Computed values

monoclinic Rb3CrO4 [P21/m, no. 11] by PBE -> cell volume per atom 21.1 Å³/atom
orthorhombic B2Se2S [Cmcm, no. 63] by HSE06+D3 -> cell volume per atom 19.6 Å³/atom
NbRhSn half-Heusler by PBE -> ΔEf -0.48 eV atom⁻¹
CuFeSiO4 [I-4] by r2SCAN+U -> ΔEf -1.93 eV atom⁻¹
RbFeTi2O6 [P2/m] by r2SCAN -> cell volume per atom 13.9 Å³/atom
hexagonal FeRu [P63/mmc, no. 194] by PBE -> ΔEf 0.11 eV atom⁻¹
FeCrO2(OH)2 [Fdd2] by r2SCAN -> net spin moment 0.38 μB per atom
rhombohedral U2B2C [R-3m, no. 166] by r2SCAN -> mass per unit volume 13.50 g/cm^3, ΔE vs. competing phases 90 meV per atom, cohesion energy 6.59 eV atom⁻¹, DOS at EF 0.84 per eV per atom
BaLuCuSe3 [Cmcm], gap: HSE06, wavelength: 589, thickness: 500 by an independent-particle absorption spectrum (r2SCAN, shifted to HSE06's gap) -> calculated optical absorption edge minus bandgap 0.79 eV, refractive index at a wavelength of 589 nm 2.73, birefringence at 589 nm 0.088
monoclinic Ga(BH4)Cl2 [P21/m, no. 11] by PBE+D3 -> cell volume per atom 16.4 Å³/atom
Cs6AuO2Cl [P-6m2] by r2SCAN -> mass per unit volume 4.76 g/cm^3, ΔE vs. competing phases 7 meV per atom, cohesion energy 2.66 eV atom⁻¹
tetragonal SrNi2O2 [I41/amd, no. 141] by r2SCAN -> net spin moment 0.40 μB per atom